DFT results

formula; symmetry; case; theory; remark; result
MgLa2PbO6; R-3; -; DFT-HSE06; -; "calculated minimum direct energy gap 4.386 eV; median photon energy of the optical transitions 9.597 eV"
monoclinic CdTi2Br4; #12; -; DFT-r2SCAN; -; mean atomic volume 29 Å³ per atom
tetragonal NiPtFe6; #123; 33% unlike-species pairs, P4/mmm ordering; DFT-r2SCAN; doubtful: it relaxed to a cell whose proportions differ from the given one's by over 8%; "DOS near EF (about ±0.4 eV) 0.705 states/eV per atom; electron spin polarization in an energy window around EF -62.80 %; largest atomic spin magnetic moment 3.028 μB"
tetragonal Sn2ScNaO6; #123; -; r2SCAN+rVV10; -; calculated Eg 2.4 eV
monoclinic Hf2MgN; #12; -; PET-OMat-S (machine-learned potential); -; mean atomic volume 17 Å³ per atom
monoclinic Zr3Ca2O8; #12; -; DFT-r2SCAN; -; heat of formation -3.6 eV per atom
rhombohedral CuMnS2; #166; -; PBEsol+DMFT; -; "largest local d moment surviving at long times in the paramagnet 2.090 μB; instantaneous d-shell moment (maximum over sites) 2.542 μB"
Sc2Pt6B; Fm-3m; on the lattice of Sc2Ni6B; DFT-r2SCAN; -; "mean nearest-neighbour distance 2.100 angstrom; first-shell ⟨d⟩ at the Pt site 1.941 angstrom"